DFT results

| crystal | space group | case | theory | remark | result |
|---|---|---|---|---|---|
| α-quartz SiO2 | P3221 | Hg on Si's site, in its lowest form at each charge | HSE06 hybrid DFT | a doubtful state; depends on the cell's size; not checked against measurements | pressure coefficient of the transition level's height above the valence band (0/-1) -127 meV/GPa; pressure coefficient of the transition level's depth below the conduction band (0/-1) 232 meV/GPa |
| rhombohedral LaAlO3 | R-3c | vacancy of O, in its lowest form at each charge | DD-r2SCAN | rough, as the host's stress is far from linear; not checked against measurements | pressure coefficient of the transition level's height above the valence band (+1/0) -3 meV/GPa; pressure coefficient of the transition level's depth below the conduction band (+1/0) -6 meV/GPa |